First-principles data

Formula, System, Theory, Remark, "Hf 4f7/2 BE (vs. E_vac of the adsorbate-free surface, one-point calibration to experiment) [eV]"
(101) surface of α-cristobalite SiO2 with a single-silanol density of 4.9 nm⁻², "Hf atom (in C8H21HfN2; bonded to H and 2 N, and to 2 O of the surface) of the adsorbed product of the step O-Hf(NEt2)3* → O-HfH(NEt2)2* + EtN=CHMe (earlier: Hf(NEt2)4 binds at O-H and loses NEt2 as HNEt2), coverage = 0.61/nm2", HSE06 ΔSCF on r2SCAN+rVV10 geometries, "its lab check passed, but had no case like this; its calibration, in a metal, may not carry over; the product may have lower forms; less sure for a transition metal in a compound", 20.85
hydroxyl-covered monoclinic HfO2(-111) with OH densities of 2.3 nm⁻² (terminal) and 2.3 nm⁻² (bridging), "surface Hf atom (bonded to 6 O, and to O of the adsorbate; 1.9 Å below the adsorbate-free surface's top heavy atom; one of 2 alike) beside the adsorbed product of the step Mo(CO)6 → Mo(CO)5* + CO, coverage = 0.76/nm2", r2SCAN ΔSCF on r2SCAN+rVV10 geometries, "its lab check passed, but had no case like this; its calibration, in a metal, may not carry over; the product may have lower forms; less sure for a transition metal in a compound", 21.50